{"formula": "SrYAgS₃", "sg": "C2/m", "xc": "DFT (r2SCAN)", "heat of formation [eV per atom]": -1.88}
{"formula": "Y₃PdSi₃", "sg": "Imm2", "xc": "DFT (r2SCAN)", "heat of formation [eV per atom]": -0.90}